Calculated properties

orthorhombic tridymite (silica) (No. 20) (+1% biaxial strain in (001), no Poisson relaxation) was studied in HSE06, where its computed energy band gap equals 7.3 eV. Experiment gives unstrained SiO2 (quartz, P3121) a band gap of 9.3 eV (single crystal, 298 K, indirect).

Within PBEsol, MgCd<sub>3</sub>Te<sub>2</sub>SSe (No. 6) is found to have a formation enthalpy of -0.6 eV/atom.

Within PBEsol, BaSrCaTeO<sub>6</sub> (No. 8) is found to have a lowest Γ-point phonon frequency excluding acoustic modes (imaginary reported as negative) of 37.47 cm⁻¹, an average ε<sub>∞</sub> of 3.908 and a long-wavelength refractive index n<sub>∞</sub> averaged over polarisation directions of 1.977.

Within r²SCAN, MgSnPbTe<sub>3</sub> (No. 44) (remark: without LO-TO splitting) is found to have a highest phonon wavenumber at q = 0 (without LO–TO splitting) of 179 cm⁻¹.

Within SevenNet-l3i5 (machine-learned potential), SbVO<sub>4</sub> (No. 141) is found to have a lowest Γ-point phonon frequency excluding acoustic modes (imaginary reported as negative) of -132.4 cm⁻¹.

Within PBEsol, Cs<sub>2</sub>HfCl<sub>4</sub>Br<sub>2</sub> (No. 139) is found to have a single-crystal elastic constant C44 of 6.98 GPa, an ω<sub>max</sub>(Γ) of the simulation cell of 305.2 cm⁻¹, a polycrystalline Poisson's ratio ν (Hill average) of 0.267, a longitudinal sound velocity v<sub>l</sub> (polycrystalline) of 2.103 km/s, a polycrystalline transverse sound velocity of 1.187 km/s and a Debye temperature Θ<sub>D</sub> from the average sound velocity of 123.4 K.

Within PBEsol, CdSn<sub>3</sub>Se<sub>4</sub> (No. 123) is found to have a computed energy band gap of 0.0 eV.

SrNi2B2N (I4/mmm) was studied in AM05, where its computed energy band gap equals 0.0 eV.

Within LDA, Hf<sub>4</sub>ZnInN<sub>2</sub> (No. 187) is found to have a formation enthalpy of -1.3 eV/atom.

cadmium cyanamide (No. 166) (+1.5% shear deformation between [0001] and [11-20]) was studied in HSE06 (remark: without LO-TO splitting), where its highest phonon wavenumber at q = 0 (without LO–TO splitting) equals 2089 cm⁻¹.

Pb<sub>2</sub>Sn<sub>2</sub>MgTe<sub>5</sub> (No. 160) was studied in HLE17, where its electron band mass equals 0.19 mₑ.

Within rVV10, SiC2O4 (C2/c) (remark: without LO-TO splitting) is found to have a highest phonon wavenumber at q = 0 (without LO–TO splitting) of 1642 cm⁻¹.

ZrAuIn (No. 216) (biaxially strained by -0.75% in the (111) plane) was studied in HSE06, where its computed energy band gap equals 0.7 eV.

Within r²SCAN, ordered PtSe<sub>0.5</sub>S<sub>0.5</sub> (No. 69) is found to have an atomic volume of 20 Å3/atom.

Within r²SCAN, wurtzite magnesium telluride (+4.5% shear deformation between [11-20] and [1-100]) is found to have a lowest Γ-point phonon frequency excluding acoustic modes (imaginary reported as negative) of 40.38 cm⁻¹, an average ε<sub>∞</sub> of 4.959 and a long-wavelength refractive index n<sub>∞</sub> averaged over polarisation directions of 2.227.

Within PBEsol, Nb2C (P-3m1) (+0.8% biaxial strain in the (10-10) plane) is found to have an electronic density of states near the Fermi level (within about 0.2 eV) of 0.424 states/eV per atom, an average electron speed at the Fermi level of 3.656 10⁵ m/s, a strain-induced change in total energy of 0.792 meV atom⁻¹ and a mean in-plane stress σ<sub>∥</sub> (positive = tensile) of 2.175 GPa.

Within HSE06, YAuIn (No. 189) is found to have an electronic density of states near the Fermi level (within about 0.2 eV) of 0.283 states/eV per atom.

Nb<sub>5</sub>Ga (No. 10) (+0.75% strain applied along the [100] axis) was studied in MACE-MPA-0 (machine-learned potential), where its strain-induced change in total energy equals 0.341 meV atom⁻¹ and its uniaxial stress (+ tensile, − compressive) equals 0.845 GPa.

Within r2SCAN0, Ga<sub>2</sub>SiSe (No. 122) (+1% biaxial strain in (100), no Poisson relaxation) is found to have a computed direct band gap of 2.557 eV.

Within HSE06, CaSnAs<sub>2</sub> (No. 122) is found to have a lowest Γ-point phonon frequency excluding acoustic modes (imaginary reported as negative) of 67.57 cm⁻¹.

NiPtPd8Bi2 (C2/m) (at 6 GPa) was studied in r²SCAN, where its maximum first-shell bond length around nickel equals 2.812 Å and its relative volume variation equals -3.346 %.

Within HSE06, CaYCuZn (No. 216) is found to have a formation enthalpy of -0.2 eV/atom.

Cu<sub>3</sub>Pt (No. 221) was studied in r²SCAN, where its electronic density of states near the Fermi level (within about 0.4 eV) equals 0.436 states/eV per atom and its ω<sub>max</sub>(Γ) of the simulation cell equals 248.6 cm⁻¹.

Within MACE-MPA-0+D3(BJ) (machine-learned potential), CsRbCdBe<sub>2</sub>O<sub>4</sub> (No. 8) is found to have a G<sub>VRH</sub> of 22.97 GPa, a Young's modulus (Voigt–Reuss–Hill average) of 60.80 GPa, a polycrystalline Poisson's ratio ν (Hill average) of 0.324, a longitudinal sound velocity v<sub>l</sub> (polycrystalline) of 4.069 km/s, a polycrystalline transverse sound velocity of 2.077 km/s and a Debye temperature Θ<sub>D</sub> from the average sound velocity of 285.4 K.

Within LDA, BaNiZnAs<sub>2</sub> (No. 119) is found to have an electronic density of states near the Fermi level (within about 0.2 eV) of 0.597 states/eV per atom.

Within r²SCAN, cubic BaMoO<sub>3</sub> (-0.5% strain applied along the [001] axis) is found to have a computed energy band gap of 0.0 eV.

Within PBEsol+DMFT, LaCoBN (No. 129) is found to have a maximum dynamically screened moment of a d shell in the paramagnetic state of 0.099 μB, a largest instantaneous d-shell moment m<sub>inst</sub> of 1.407 μB and a ratio of the quasiparticle effective mass to the band mass of 1.209.

RbAcSe<sub>2</sub> (No. 194) was studied in HSE06, where its formation enthalpy equals -2.0 eV/atom.

Within r²SCAN, In<sub>2</sub>GaBSb<sub>4</sub> (No. 25) is found to have an atomic volume of 29 Å3/atom.

Within LDA, GeIn<sub>4</sub>STe<sub>6</sub> (No. 164) (remark: doubtful: it includes the strain energy of another functional's geometry) is found to have a formation enthalpy of -0.2 eV/atom.

YBiO<sub>2</sub>I<sub>2</sub> (No. 99) (+3% biaxial strain in (001), no Poisson relaxation) was studied in evGW@r2SCAN, where its computed energy band gap equals 3.3 eV.

Within HSE06, Li<sub>4</sub>NI (No. 166) (in the unit cell of Li<sub>4</sub>NBr) is found to have a computed energy band gap of 2.6 eV.